α-Al$_2$O$_3$, O-site vacancy complexed with Y incorporated on the Al sublattice, charge +1, spin 1/2, about C1 symmetry, nucleus: O with 4 Al at 1.91 to 1.98 Å, 4.24 Å from the atom with the most spin; HSE; p-orbital spin population in the atom's PAW sphere: 0.018 electrons